K2Cu(SO4)Cl2 in Pnma
functional: DFT-r2SCAN
μ_Cu: 0.62 μ_B

MnGa6 in P21/m
functional: DFT-r2SCAN
volume: 17.5 Å^3/atom

CsFe4HC13O13 in Cc
functional: r2SCAN+rVV10
2p orbital population per C atom (occupied states): 2.2
C 2p-band center vs. VBM (occupied states): -6.29 eV
2p orbital population per O atom (occupied states): 4.4
O 2p-band center vs. VBM (occupied states): -6.56 eV

Hf3TiRu2 intermetallic in #123
functional: DFT-r2SCAN
single-crystal elastic constant C11: 320 GPa
single-crystal elastic constant C12: 88.8 GPa
single-crystal elastic constant C13: 98.4 GPa
single-crystal elastic constant C33: 215 GPa
single-crystal elastic constant C44: 81.6 GPa
single-crystal elastic constant C66: 63.1 GPa